First-principles data

- W3MoGeSi7 (space group #8), under biaxial strain of +3.6% in the (001) plane, other dimensions fixed: DFT (r2SCAN) average nearest-neighbor distance 2.615 angstrom, distance from tungsten to the closest atom in its first coordination shell 2.622 angstrom, longest center-to-vertex distance in the W coordination polyhedron 2.742 angstrom
- Ba2TiPbO6 (space group #38), under biaxial strain of +3.6% in the (100) plane, other dimensions fixed: DFT-PBEsol average nearest-neighbor distance 2.132 angstrom, distance from titanium to the closest atom in its first coordination shell 1.812 angstrom, longest center-to-vertex distance in the Ti coordination polyhedron 1.935 angstrom
- ordered MoSe0.75Te1.25 (space group #156), +1.12% shear, axes [1-100] and [0001]: rev-vdW-DF2 average nearest-neighbor distance 2.640 angstrom, distance from selenium to the closest atom in its first coordination shell 2.560 angstrom, longest center-to-vertex distance in the Se coordination polyhedron 2.563 angstrom
- 24R-SiC, +2.4% shear, axes [0001] and [1-100]: DFT (LDA) average nearest-neighbor distance 1.873 angstrom, distance from silicon to the closest atom in its first coordination shell 1.871 angstrom, longest center-to-vertex distance in the Si coordination polyhedron 1.888 angstrom
- RbTi2PCl6 (space group P4/mmm), on the lattice of RbZr2PCl6: DFT-PBEsol average nearest-neighbor distance 2.671 angstrom, mean distance between the titanium site and the 6 closest atoms 2.500 angstrom
- Mn6InGaC2 (space group #123), under biaxial strain of +3% in the (001) plane, other dimensions fixed: DFT-PBE average nearest-neighbor distance 2.130 angstrom, distance from manganese to the closest atom in its first coordination shell 1.953 angstrom, longest center-to-vertex distance in the Mn coordination polyhedron 1.996 angstrom
- ZnCdHg2S2Te2 (space group #156), under biaxial strain of +2% in the (0001) plane, other dimensions fixed: DFT (LDA) average nearest-neighbor distance 2.533 angstrom, distance from sulfur to the closest atom in its first coordination shell 2.313 angstrom, longest center-to-vertex distance in the S coordination polyhedron 2.622 angstrom
- SrPbTi2O6 (space group Pmm2), +3% shear strain between [001] and [100]: DFT (r2SCAN) average nearest-neighbor distance 2.004 angstrom, distance from oxygen to the closest atom in its first coordination shell 1.798 angstrom, longest center-to-vertex distance in the O coordination polyhedron 2.017 angstrom
- TiCrO2Br2 (space group #25), lattice parameters set to TiCrO2Cl2 values: rVV10 average nearest-neighbor distance 2.157 angstrom, mean distance between the bromine site and the 2 closest atoms 2.495 angstrom
- L12 TiZn3 (space group Pm-3m), +2% uniaxial strain along [110], other dimensions held: DFT-PBEsol average nearest-neighbor distance 2.725 angstrom, distance from zinc to the closest atom in its first coordination shell 2.725 angstrom, longest center-to-vertex distance in the Zn coordination polyhedron 2.780 angstrom
- In3GaN4 (space group Pm), +1.5% biaxial strain in the (001) plane, other dimensions held: DFT-PBE average nearest-neighbor distance 2.096 angstrom, distance from nitrogen to the closest atom in its first coordination shell 1.995 angstrom, longest center-to-vertex distance in the N coordination polyhedron 2.243 angstrom
- V2STe2 (space group #187), +1.8% shear, axes [1-100] and [11-20]: DFT-PBEsol average nearest-neighbor distance 2.484 angstrom, distance from sulfur to the closest atom in its first coordination shell 2.168 angstrom, longest center-to-vertex distance in the S coordination polyhedron 2.169 angstrom
- CdHgZnSe3 (space group #8), lattice parameters set to CdHgZnS3 values: DFT (r2SCAN) average nearest-neighbor distance 2.414 angstrom, mean distance between the selenium site and the 4 closest atoms 2.485 angstrom
- Ge3TiO8 (space group C2/m), on the lattice of Ge3SiO8: DFT-PBEsol average nearest-neighbor distance 1.855 angstrom, mean distance between the titanium site and the 6 closest atoms 1.904 angstrom
- Ti2CN (space group #65), +3% shear, axes [100] and [010]: DFT (r2SCAN) average nearest-neighbor distance 2.108 angstrom, distance from titanium to the closest atom in its first coordination shell 2.091 angstrom, longest center-to-vertex distance in the Ti coordination polyhedron 2.212 angstrom
- TiSi2N4 (space group Cc), on the lattice of GeSi2N4: DFT-PBE average nearest-neighbor distance 1.752 angstrom, mean distance between the titanium site and the 4 closest atoms 1.897 angstrom